Formula & Space group & Case & Functional & Remark & Result \\
\hline
SrMg6Ge2 & P4/mmm & As substituting for Ge, 1 in 8 & GGA-PBEsol & - & substitutional energy -0.5 eV \\
ZnAuLaCa & F4̄3m, cubic & - & HSE & - & calculated VBM–CBM gap 0.0 eV \\
HgAlBSnO₆ & R3, rhombohedral & - & TPSS & doubtful: it includes the strain energy of another functional's geometry & enthalpy of mixing ΔH_mix from the R3̄ end members HgB₂SnO₆ and HgAl₂SnO₆ 159.4 meV per atom \\
ZrTi6Ge4 & R-3m & - & PET-OMat-S (machine-learned potential) & - & cell volume per atom 17 Å3/atom \\
ZnPd₂Y₃ & P3̄m1, trigonal & (101̄0) face, d_slab = 12.8 Å & HISS & - & calculated VBM–CBM gap 0.0 eV \\
aragonite calcium carbonate & Pnma, orthorhombic & (001) face, d_slab = 4.0 Å & HISS & - & E_vac − E_CBM 1.0 eV \\
TaHfSb₂ & P2₁, monoclinic & - & r²SCAN+SOC & - & cell volume per atom 21 Å3/atom \\
Al₃Pd₂Nb₃ & P6̄2m, hexagonal & - & GGA-PBEsol & - & mean density of states in a window of roughly ±0.4 eV centred on EF 0.606 states/eV per atom \\
AgRuO₃ & Pmmm, orthorhombic & neutral O vacancy (4-fold site), 30-atom simulation cell & HSE & doubtful: the average over energy may be far from the value at the Fermi level itself, and can even change the other way & mean density of states in a window of roughly ±0.4 eV centred on EF 0.326 states/eV per atom \\
Cr3Si-type V₃Ge & - & Ge-site As, 1 out of 8 & GGA-PBEsol & - & mean density of states in a window of roughly ±0.4 eV centred on EF 1.234 states/eV per atom \\
TaNbAs2Se2 & C2/c & - & HSE & doubtful: the cell and its end members may not have kept one structure & enthalpy of mixing ΔH_mix from the Immm end members TaAsSe and NbAsSe -2.224 meV per atom \\
SrAs & Immm & (100) surface, 13.7 Å film & GGA-PBEsol & - & specific surface energy 0.7 J/m2 \\
quicksilver & P6₃/mmc, hexagonal & substitutional Cd (site 1 of 2), 25% Cd-doped & BEEF-vdW & - & calculated E_LUMO − E_HOMO 0.000 eV \\
IrFe₇ & I4/mmm, tetragonal & (100) face, d_slab = 6.0 Å & PBEsol+DMFT & - & largest lasting magnetic moment of any d shell in the paramagnetic regime 2.597 Bohr magnetons; largest instantaneous d-shell moment m_inst 2.803 Bohr magnetons \\
orthorhombic dibarium silicate & - & Si-site Se, 1 out of 4 & r²SCAN & - & calculated maximum gap around the Fermi energy 3.376 eV; calculated E_LUMO − E_HOMO 3.376 eV \\
Ni₂MoSi₂ & P4/mbm, tetragonal & (100) face, d_slab = 16.8 Å & HISS & doubtful: it includes the strain energy of another functional's geometry & specific surface energy 2.8 J/m2 \\
B2 CoTi & - & Ti-site Cr, 1 out of 16 & GGA-PBEsol & - & mean density of states in a window of roughly ±0.4 eV centred on EF 1.078 states/eV per atom; DOS spin polarization near EF 13.39 %; total spin magnetic moment of the cell 14.49 Bohr magnetons; maximum local spin moment 2.500 Bohr magnetons \\
Ga₂Co₂Y & P4/nmm, tetragonal & - & r²SCAN & - & mean density of states in a window of roughly ±0.2 eV centred on EF 0.627 states/eV per atom \\
Be3ZnCd2Se3Te3 & P31m & (10-10) surface, 6.1 Å film & sX-LDA & - & E_vac − E_CBM 3.6 eV \\
Sc₂YN₃ & P2₁/m, monoclinic & neutral Y vacancy, 24-atom simulation cell & r²SCAN & - & mean outward displacement of first-shell atoms from the defect site 0.125 Å; maximum change in position of a host atom 0.147 Å \\
SnTaSe₂ & P6̄m2, hexagonal & - & HSE & - & mean density of states in a window of roughly ±0.2 eV centred on EF 0.314 states/eV per atom; Fermi-surface average of vF 5.811 10⁵ m/s \\
tin monoarsenide & R3m, rhombohedral & 2D form, layer number N = 1 & r²SCAN+D3(BJ) & - & IP 5.6 eV \\
calcium nitride chloride & P6₃/mmc, hexagonal & neutral Cl vacancy, 32-atom simulation cell & HSE & - & calculated maximum gap around the Fermi energy 0.964 eV; calculated E_LUMO − E_HOMO 0.867 eV; total spin magnetic moment of the cell 1 Bohr magnetons; maximum local spin moment 0.016 Bohr magnetons \\
Ga₃InAsSb₃ & Amm2, orthorhombic & - & HSE & - & calculated VBM–CBM gap 0.5 eV \\
Hg₄CdSSe₄ & I4̄m2, tetragonal & (100) face, d_slab = 8.6 Å & r²SCAN & - & IP 5.7 eV \\
ZrCuSn & P-6m2 & As substituting for Sn, 1 in 12 & GGA-PBEsol & - & mean density of states in a window of roughly ±0.4 eV centred on EF 0.444 states/eV per atom \\
SnSr₂ & Pnma, orthorhombic & (001) face, d_slab = 10.0 Å & HSE & - & E_vac − E_CBM 2.2 eV \\
Y₈Si₃Te₃Se & R3̄m, rhombohedral & neutral Si vacancy, 30-atom simulation cell & HISS & - & mean density of states in a window of roughly ±0.4 eV centred on EF 0.376 states/eV per atom \\
Ba3In4Ge2 & C2/m & (010) surface, 9.5 Å film & HSE & - & work function 3.4 eV \\
Pt7ZnSi2 & I4/mmm & (100) surface, 3.9 Å film & MACE-MPA-0 (machine-learned potential) & - & specific surface energy 1.6 J/m2 \\
Al₈Mn₄La & C2/m, monoclinic & Al-site Ge (10-fold site), 1 out of 16 & DFT-LDA & not the ground state; doubtful: it includes the strain energy of another functional's geometry & substitutional energy 0.0 eV \\
Sn₂Au₂CuAg & Immm, orthorhombic & (001) face, d_slab = 13.5 Å & rev-vdW-DF2 & doubtful & mean density of states in a window of roughly ±0.2 eV centred on EF 0.421 states/eV per atom \\